Simulation summary

ωB97M-V/SMD//B3LYP-D4 run on splitting of the silicon model compound SiH2(OH)-SiF3 at the Si-Si bond by HF in water, associative pathway, 3 additional explicit waters, etchant concentration 1 mol/L (remark: this method missed its lab check) finished: electronic energy of the reactant complex relative to the separated reactants = -31.1 kJ/mol, electronic energy of the first transition state relative to the separated reactants (Si-F forms and 2 H transfers) = -26.7 kJ/mol, electronic energy of the first intermediate relative to the separated reactants (adduct) = -45.1 kJ/mol, electronic energy of the second transition state relative to the separated reactants (Si-Si breaks) = -32.0 kJ/mol, electronic energy of the second intermediate relative to the separated reactants (with the bond broken and a new group on the center) = -44.9 kJ/mol, electronic energy of the third transition state relative to the separated reactants (Si-O forms and H transfer) = -26.3 kJ/mol